Computed values

## gas-phase reaction Nb(NH2)2F3 + NH3 → Nb(NH2)3F2 + HF
collision-limit rate theory on ωB97M-V//ωB97X-D3(BJ) results
remark: this method missed its lab check on rates; no saddle was found, and the real rate may be far lower; a second search found a slower path, over a saddle
log10 of an upper bound on the reaction probability per collision (100 °C, high-pressure limit): -12.9
log10 of an upper bound on the reaction probability per collision (200 °C, high-pressure limit): -10.3
log10 of an upper bound on the reaction probability per collision (300 °C, high-pressure limit): -8.5
log10 of an upper bound on the reaction probability per collision (400 °C, high-pressure limit): -7.3

## the gas-phase ligand exchange ScCp2Cl + Al(CH3)3 → Sc(CH3)Cp2 + Al(CH3)2Cl
collision-limit rate theory on ωB97M-V//ωB97X-D3(BJ) results
remark: not checked against measurements; no saddle was found, and the real rate may be far lower
log10 of an upper bound on the reaction probability per collision (100 °C, high-pressure limit): -8.3
log10 of an upper bound on the reaction probability per collision (200 °C, high-pressure limit): -6.5
log10 of an upper bound on the reaction probability per collision (300 °C, high-pressure limit): -5.3
log10 of an upper bound on the reaction probability per collision (400 °C, high-pressure limit): -4.4

## homogeneous gas reaction in which TaHF4 and BH3 swap ligands to yield TaH2F3 and BH2F
collision-limit rate theory on ωB97M-V//ωB97X-D3(BJ) results
remark: not checked against measurements; no saddle was found, and the real rate may be far lower; the pair may be trapped as a complex
log10 of an upper bound on the reaction probability per collision (100 °C, high-pressure limit): -4.5
log10 of an upper bound on the reaction probability per collision (200 °C, high-pressure limit): -3.4
log10 of an upper bound on the reaction probability per collision (300 °C, high-pressure limit): -2.8
log10 of an upper bound on the reaction probability per collision (400 °C, high-pressure limit): -2.3

## homogeneous gas reaction in which Zr(CH3)2Cl2 and Al(CH3)3 swap ligands to yield Zr(CH3)3Cl and Al(CH3)2Cl
collision-limit rate theory on ωB97M-V//ωB97X-D3(BJ) results
remark: not checked against measurements; no saddle was found, and the real rate may be far lower
log10 of an upper bound on the reaction probability per collision (100 °C, high-pressure limit): -4.3
log10 of an upper bound on the reaction probability per collision (200 °C, high-pressure limit): -3.3
log10 of an upper bound on the reaction probability per collision (300 °C, high-pressure limit): -2.6
log10 of an upper bound on the reaction probability per collision (400 °C, high-pressure limit): -2.1